Calculated properties

Task: estimate the transition-state theory on optB88-vdW//r²SCAN+rVV10 result for the reaction O-H* + Y(MeCp)3 → O-Y(MeCp)2* + MeCpH (Y(MeCp)3 = tris(methylcyclopentadienyl)yttrium) on amorphous HfO2 with 6.7 OH per nm² (1.19 nm² cell, gas at 10 Pa) (remark: r2SCAN+rVV10 missed its lab check on sticking probabilities; a lower path may exist; crowded by its periodic images; one patch of a glass that a learned potential made).
Answer: log10 of the net rate per site in s⁻¹ at 150 °C, ignoring competing reactions 4.2, log10 of the net rate per site in s⁻¹ at 250 °C, ignoring competing reactions 4.1, log10 of the net rate per site in s⁻¹ at 350 °C, ignoring competing reactions 4.1 and log10 of the net rate per site in s⁻¹ at 450 °C, ignoring competing reactions 4.0